* Y₃NTe₃ (P2₁/c), electrons: HSE06+SOC (S²σ/τ)_max at T = 300 K 7.7 ×10¹⁰ W/(m K² s), (S²σ/τ)_max at T = 600 K 17 ×10¹⁰ W/(m K² s), (S²σ/τ)_max at T = 900 K 22 ×10¹⁰ W/(m K² s)
* YbMgNiH4 (P213), holes: r2SCAN+SOC (remark: The undoped crystal's own electrons and holes change the coefficient by 10 μV/K or more up to 10²⁰ per cm³ at 300 K, up to 10²¹ at 600 K and up to 10²¹ at 900 K, and the second set's often at heavier doping and lower temperature too. Those values, of which some even have their sign reversed, hang on the gap, and on giving electrons and holes the same relaxation time. r2SCAN usually makes a gap too narrow. HSE06 gives these bands a gap of 1.86 eV; The holes are so heavy that they may hop rather than move in bands, which the calculation assumes) (S²σ/τ)_max at T = 300 K 1.0 ×10¹⁰ W/(m K² s)
* Y₄Si₂O₇S₃ (I4₁/amd), holes: r2SCAN+SOC (remark: The holes are so heavy that they may hop rather than move in bands, which the calculation assumes) (S²σ/τ)_max at T = 300 K 3.7 ×10¹⁰ W/(m K² s), (S²σ/τ)_max at T = 600 K 4.9 ×10¹⁰ W/(m K² s), (S²σ/τ)_max at T = 900 K 6.0 ×10¹⁰ W/(m K² s)
* Cu3VSe4 (P-43m), holes: HSE06+SOC peak relaxation-time-normalized power factor at 300 K with S at least 100 μV K⁻¹ in absolute value 13 ×10¹⁰ W/(m K² s)
* YAs3O9 (Cc), holes: HSE06+SOC (remark: The holes are so heavy that they may hop rather than move in bands, which the calculation assumes) (S²σ/τ)_max at T = 300 K 6.4 ×10¹⁰ W/(m K² s), (S²σ/τ)_max at T = 600 K 6.0 ×10¹⁰ W/(m K² s), (S²σ/τ)_max at T = 900 K 5.5 ×10¹⁰ W/(m K² s)
* BaAl₂Si₂ (I4/mmm), electrons: r2SCAN+SOC (remark: The undoped crystal's own electrons and holes change the coefficient by 10 μV/K or more up to 10²¹ per cm³ at 300 K, up to 10²¹ at 600 K and up to 10²¹ at 900 K, and the second set's often at heavier doping and lower temperature too. Those values, of which some even have their sign reversed, hang on the overlap, and on giving electrons and holes the same relaxation time. r2SCAN can close a real gap. HSE06 gives these bands no gap) (S²σ/τ)_max at T = 600 K 0.00077 ×10¹⁰ W/(m K² s), (S²σ/τ)_max at T = 900 K 0.072 ×10¹⁰ W/(m K² s)
* CaHAsO₄·2H₂O (Cc), electrons: r2SCAN+SOC (S²σ/τ)_max at T = 300 K 3.0 ×10¹⁰ W/(m K² s), (S²σ/τ)_max at T = 600 K 8.2 ×10¹⁰ W/(m K² s), (S²σ/τ)_max at T = 900 K 15 ×10¹⁰ W/(m K² s)
* zinc orthostannate (Cmmm), holes: HSE06+SOC (S²σ/τ)_max at T = 300 K 29 ×10¹⁰ W/(m K² s), (S²σ/τ)_max at T = 600 K 52 ×10¹⁰ W/(m K² s), (S²σ/τ)_max at T = 900 K 63 ×10¹⁰ W/(m K² s)
* Ba2Ca2P2O (I4/mmm), holes: r2SCAN+SOC (remark: The undoped crystal's own electrons and holes change the coefficient by 10 μV/K or more up to 10¹⁸ per cm³ at 900 K, and the second set's often at heavier doping and lower temperature too. Those values hang on the gap, and on giving electrons and holes the same relaxation time. r2SCAN usually makes a gap too narrow. HSE06 gives these bands a gap of 1.09 eV) peak relaxation-time-normalized power factor at 300 K with S at least 100 μV K⁻¹ in absolute value 6.2 ×10¹⁰ W/(m K² s)
* phosphorus oxynitride (Cc), electrons: HSE06+SOC (S²σ/τ)_max at T = 300 K 4.5 ×10¹⁰ W/(m K² s), (S²σ/τ)_max at T = 600 K 13 ×10¹⁰ W/(m K² s), (S²σ/τ)_max at T = 900 K 26 ×10¹⁰ W/(m K² s)
* CaMgTe₂ (R-3m), holes: r2SCAN+SOC (S²σ/τ)_max at T = 300 K 5.7 ×10¹⁰ W/(m K² s), (S²σ/τ)_max at T = 600 K 16 ×10¹⁰ W/(m K² s), (S²σ/τ)_max at T = 900 K 28 ×10¹⁰ W/(m K² s)
* KInTe₂ (I4/mcm), holes: r2SCAN+SOC (remark: The undoped crystal's own electrons and holes change the coefficient by 10 μV/K or more up to 10¹⁸ per cm³ at 900 K, and the second set's often at heavier doping and lower temperature too. Those values hang on the gap, and on giving electrons and holes the same relaxation time. r2SCAN usually makes a gap too narrow. HSE06 gives these bands a gap of 1.58 eV) (S²σ/τ)_max at T = 300 K 10 ×10¹⁰ W/(m K² s), (S²σ/τ)_max at T = 600 K 25 ×10¹⁰ W/(m K² s), (S²σ/τ)_max at T = 900 K 37 ×10¹⁰ W/(m K² s)